First-principles data

Within HSE06@PBE, an ultrathin sheet of PbSnTe2 in Amm2, #38 (thickness of 3 layers) is found to have a theoretical band gap of 0.60 eV.
the (100) BaPd2Sn2 surface in P4/nmm, #129 (t_film = 9.5 Å) was studied in r2SCAN+D3(BJ)-ATM, where its density of states within about 0.2 eV of the Fermi level equals 0.561 states/eV per atom.